Simulation summary

formula; space group; system; theory; remark; result
TiMn2Sb; #225; -; BEEF-vdW; -; "near-Fermi-level density of states (DOS, window half-width ≈ 0.2 eV) 0.689 states/eV per atom; average band velocity magnitude at EF 2.165 10⁵ m/s; DOS spin polarization near EF -76.69 %; maximum site-projected spin moment 0.638 μB"
MgGa2SnN4; #121; Sn-site Bi (Bi(Sn)), 1 out of 4; DFT-PBEsol; doubtful; "net magnetic moment of the simulation cell (spin only) 0.110 μB; maximum site-projected spin moment 0.016 μB"
SrMg2PtIn; #107; (100) slab, 13.1 Å thick; WC; doubtful: it includes the strain energy of another functional's geometry; γ_surf 0.84 J m⁻²
LiSrP; P-6m2; (11-20) surface, 4.2 Å film; r²SCAN+D4+SOC; -; work function φ 1.84 eV
Au4In2SnSb; I4/mmm; Pb substituting for Sn, 1 in 4; DFT-HSE06; -; near-Fermi-level density of states (DOS, window half-width ≈ 0.4 eV) 0.352 states/eV per atom
Cs4HClBr2; #10; neutral H vacancy (V(H)), simulation box of 32 atoms; DFT-PBEsol; -; "computed largest Eg near the Fermi energy 2.170 eV; computed highest occupied to lowest unoccupied eigenvalue gap 0.334 eV"
ZrMoHfTaC2N2; C2/m; -; r²SCAN+rVV10; doubtful: it includes the strain energy of another functional's geometry; enthalpy of formation -1.12 eV per atom
TiTaMnIr; #216; -; DFT-PBEsol; -; enthalpy of formation -0.49 eV per atom
Ta2VW3; #123; (110) slab, 8.9 Å thick; r²SCAN+SOC; -; work function φ 4.85 eV
ordered Mg0.875Zn0.125O; #166; Mg-site In (In(Mg)) (site 2 of 4), 14.3% In-doped; mBJ; doubtful; "net magnetic moment of the simulation cell (spin only) 0.220 μB; maximum site-projected spin moment 0.079 μB"
Ca2Ag5Zn5; #47; neutral Ca vacancy (V(Ca)) (next to 6 Ag and 12 Zn), simulation box of 24 atoms; DFT (LDA); -; near-Fermi-level density of states (DOS, window half-width ≈ 0.4 eV) 0.421 states/eV per atom
Nb8Sn; #139; (100) slab, 9.8 Å thick; DFT-PBEsol; -; γ_surf 2.75 J m⁻²